Computed values

crystal, space group, system, observed, method, result
orthorhombic CsOsNO3, Pnma, "point defect Cl_O (3-fold site), 1 out of 12", -, LDA, net spin magnetization integrated over the cell 1 μ_B; largest single-site spin moment (m_max) 0.494 μ_B
monoclinic Fe2CoPtNi8, P2/m, "point defect Mo_Fe, 1 out of 4", -, PBEsol, D(E) averaged from about 0.4 eV below to about 0.4 eV above E_F 1.149 states/eV per atom; spin polarization around the Fermi energy -34.59 %; net spin magnetization integrated over the cell 18.26 μ_B; largest single-site spin moment (m_max) 2.832 μ_B
Ta7Se12, C2/m, "sheet, 1 layer", -, r2SCAN+D3(BJ), D(E) averaged from about 0.2 eV below to about 0.2 eV above E_F 0.446 states/eV per atom
orthorhombic FeCoNi3, Cmcm, "(001) slab, thickness t = 3.5 Å", -, r²SCAN, D(E) averaged from about 0.2 eV below to about 0.2 eV above E_F 0.899 states/eV per atom; spin polarization around the Fermi energy -66.04 %; largest single-site spin moment (m_max) 3.307 μ_B
orthorhombic Ti2TaRuAl4, Pmm2, "point defect V_Al⁰ (site 1 of 4), 32-atom host supercell", -, r²SCAN, average nearest-neighbor outward relaxation at the defect site -0.034 Å; largest displacement magnitude among host-lattice atoms 0.172 Å
AgNCO, Cmcm, "Cl substituting for O, 12.5% Cl", -, TASK, net spin magnetization integrated over the cell 0.998 μ_B; largest single-site spin moment (m_max) 0.172 μ_B
tetragonal yttrium tetraboride, P4/mbm, "point defect N_B (site 1 of 3), 1 out of 32", -, MACE-MPA-0 (machine-learned potential), ΔE_sub 2.10 eV
zinc-blende ZnS, -, "point defect Si_S, 1 out of 16", "undoped ZnS (cubic, F-43m): band gap = 3.67 eV (298 K)", HSE06, calculated maximum gap around the Fermi energy 1.564 eV; calculated energy of the lowest unoccupied state relative to the highest occupied state 0.000 eV; net spin magnetization integrated over the cell 2 μ_B; largest single-site spin moment (m_max) 0.393 μ_B
Al2BP2As, I-4m2, "(100) surface, 7.3 Å film", -, HSE06, conduction band minimum below the vacuum level 4.56 eV
monoclinic Ru3Pd2Ni3Ge8, Pm, -, -, r²SCAN, D(E) averaged from about 0.4 eV below to about 0.4 eV above E_F 0.287 states/eV per atom
Y4CoCu3, Pmm2, -, -, vdW-DF3-opt1, D(E) averaged from about 0.4 eV below to about 0.4 eV above E_F 0.847 states/eV per atom
tetragonal Ag3SiTe4, I-42m, "point defect As_Si, 1 out of 5", -, r²SCAN, unit cell dimension a 6.260 Å; unit-cell parameter c 12.55 Å; average bond length at the dopant site (4 nearest neighbors) 2.645 Å; change in cell volume per atom 0.629 %